Simulation summary

(001) As$_{4}$Ga$_{2}$MgSi surface (I-42m, No. 121) by DFT-r2SCAN → surface energy γ 0.86 J m⁻²
AlAs$_{4}$In$_{3}$ (R3m, No. 160) by the study of doping limits (r2SCAN, against HSE06's band edges) → p-type pinning level E$_{pin}$ − E$_{VBM}$ -0.51 eV, E$_{CBM}$ − E$_{pin}$ for n-type doping -0.90 eV
HfNiO$_{4}$ (P2/c, No. 13) by DFT-r2SCAN → formation energy -2.20 eV atom⁻¹
Ge$_{3}$Ni$_{4}$SiZr$_{4}$ (P-43m, No. 215) by r2SCAN+rVV10 → theoretical density 7.11 g/cm3, energy relative to competing phases 17 meV atom⁻¹, cohesive energy of the solid 5.90 eV atom⁻¹
YBi2O4I (P4/mmm) by r2SCAN+rVV10 → calculated direct band gap 2.34 eV
SeTe$_{2}$Y$_{2}$ (R-3m, No. 166) by HSE06+D3 → calculated direct band gap 1.72 eV, calculated energy gap including spin-orbit interaction 0.82 eV, theoretical density 5.71 g/cm3, energy relative to competing phases 137 meV atom⁻¹
BaPt2Au3 (P6/mmm), neutral Pt vacancy by r2SCAN with the RPA's correction → RPA-corrected E$_{f}$(V_Pt) 0.44 eV
Cd$_{2}$HgO$_{5}$Si (P4/nmm, No. 129) by DFT-r2SCAN → rigidity modulus 36 GPa, Young's modulus E 100 GPa
Mo$_{3}$O$_{2}$S$_{4}$ (Cm, No. 8) by DFT-r2SCAN → theoretical density 4.78 g/cm3, energy relative to competing phases 54 meV atom⁻¹, cohesive energy of the solid 5.12 eV atom⁻¹
(110) Mo$_{2}$Ni$_{3}$Pd$_{3}$W surface (Pmmn, No. 59), no spin by DFT-r2SCAN → surface energy γ 2.15 J m⁻²
KTl3V2O7 (P3) by DFT-r2SCAN → theoretical density 6.15 g/cm3, energy relative to competing phases 0 meV atom⁻¹, cohesive energy of the solid 4.81 eV atom⁻¹
K$_{2}$MgTe$_{2}$ (Ibam, No. 72) by DFT-r2SCAN → rigidity modulus 8 GPa, Young's modulus E 20 GPa
Ba$_{3}$Cu$_{4}$O$_{8}$Y (P4/mmm, No. 123) by DFT-r2SCAN (remark: the magnetic order is undecided) → maximum atomic magnetic moment μ$_{max}$ 0.48 Bohr magnetons, J$_{s}$ 0.01 T, magnitude of the spin polarisation P at the Fermi energy 82 %, FM stabilisation energy against the most favourable competing order -53 meV per magnetic atom
FeNiP$_{6}$ (Pna2$_{1}$, No. 33) by DFT-r2SCAN → formation energy -0.30 eV atom⁻¹
Ge$_{2}$P$_{2}$Se$_{6}$ (P2$_{1}$/c, No. 14) by HSE06+D3 → magnetic moment per atom 0.00 μB/atom
paraelectric barium aluminate, O vacancy by the study of a defect (r2SCAN, against HSE06's band edges) → oxygen vacancy formation energy (oxygen-poor limit, E$_{F}$ at midgap) 0.12 eV
MoO3-II (P21/m) by r2SCAN+U → formation energy -1.87 eV atom⁻¹; vs experiment: MoO3 (orthorhombic MoO3 type, Pnma): formation enthalpy -1.955 eV/atom (298 K)
NiB36N36 (C2/m) by r2SCAN+rVV10 → incompressibility 141 GPa
CeSb$_{2}$Y (R-3m, No. 166) by DFT-PBEsol → E$_{g}$ (PBEsol, f bands excluded, Hubbard-I valence) 0.0 eV
Ca2Th3Ge3 (P63/mcm), (11-22) surface by DFT-PBEsol → electron work function 3.14 eV
Li$_{3}$N$_{2}$Y (Ia-3, No. 206) by DFT-r2SCAN → magnetic moment per atom 0.00 μB/atom
BiSiAsO6 (P312), (11-22) surface by DFT-r2SCAN → surface energy γ 0.79 J m⁻²
Cu$_{2}$HfRb$_{2}$Se$_{4}$ (P4$_{2}$/mcm, No. 132) by DFT-r2SCAN → incompressibility 30 GPa
Sr3ONF (Imm2) by DFT-HSE06 → calculated direct band gap 2.58 eV, calculated energy gap including spin-orbit interaction 2.46 eV
(10-14) CaN$_{2}$Ta surface (R-3m, No. 166) by DFT-r2SCAN (remark: on (10−14), with the saddle 0.14 eV below the gas) → energy barrier for dissociating gaseous NH$_{3}$ on the surface (r²SCAN) 0.00 eV
O$_{17}$Pb$_{12}$ (P2/m, No. 10) by DFT-r2SCAN → formation energy -1.12 eV atom⁻¹
cinnabar-type mercury selenide by QSGW with the vertex → vertex-corrected QSGW band gap 1.33 eV, E$_{g}$^dir (QSGW + vertex) 1.44 eV; vs experiment: HgSe (F-43m): band gap 0.0 eV (zero-gap material)
SrBiSbO6 (P312), (11-22) surface by DFT-r2SCAN → surface energy γ 0.96 J m⁻²
CsO$_{2}$Pr (P6$_{3}$/mmc, No. 194) by DFT-r2SCAN → rigidity modulus 35 GPa, Young's modulus E 91 GPa
Mg$_{2}$Ni$_{3}$Pt (Cmcm, No. 63) by DFT-r2SCAN (remark: the magnetic order is undecided) → maximum atomic magnetic moment μ$_{max}$ 0.67 Bohr magnetons, J$_{s}$ 0.23 T, magnitude of the spin polarisation P at the Fermi energy 48 %, FM stabilisation energy against the most favourable competing order 2 meV per magnetic atom
(331) sodium arsenide surface (Fm-3m, No. 225) by r2SCAN+rVV10 → surface energy γ 0.49 J m⁻²
F$_{2}$O$_{12}$Y$_{8}$ (Cm, No. 8) by DFT-r2SCAN → rigidity modulus 57 GPa, Young's modulus E 152 GPa